{"formula": "cubic diamond (C)", "case": "Hg(C), charge 0, spin 1, about C2v symmetry, nucleus: C with 4 C at 1.50 to 1.57 Å, 1.5 Å from the atom with the most spin, mean of 2 alike", "xc": "r2SCAN on HSE06 geometries", "remark": "in a test radical the isotropic part was over 25% off the all-electron value", "¹³C isotropic hyperfine parameter a_iso [MHz]": -7.25, "anisotropic ¹³C HFC A_aniso (A∥ = A_iso + 2A_aniso) [MHz]": 0.78}
{"formula": "4H-SiC", "sg": "P63mc", "case": "Ti on Si's site next to interstitial C, 4H polytype, charge +1, spin 1/2, on the quasi-cubic site of Si, about Cs symmetry, nucleus: C with 4 Si at 1.87 to 1.89 Å, 3.05 Å from the atom with the most spin, mean of 2 alike", "xc": "PBEsol on HSE06 geometries", "remark": "this charge is never the stable one", "¹³C isotropic hyperfine parameter a_iso [MHz]": 9.63, "anisotropic ¹³C HFC A_aniso (A∥ = A_iso + 2A_aniso) [MHz]": 1.82, "integrated spin magnetization in the atom's Voronoi volume [electrons]": 0.017}